First-principles data

Formula	Symmetry	Case	Functional	Result
tungsten dinitride (WN₂)	Fd3̄m	(111)-oriented surface, terminated by a half layer of N, with W beneath	DFT-r2SCAN	Δz of surface N (positive away from the slab center) -0.29 Å
Sr2NiMoO6	I4/m	(100) surface, ending in O over O	r²SCAN+U	atom-projected moment m of the Ni atoms closest to the surface 1.59 μB